Computed values

With HSE06, we obtain for trigonal CdSnTeO₆ in P312, #149 a lowest q = 0 optical phonon frequency ν_opt (minus sign if imaginary) of 112.5 cm⁻¹.

With WC, we obtain for cubic NbSn in P2₁3, #198 a mean density of states in a window of roughly ±0.2 eV centred on EF of 0.504 states/eV per atom.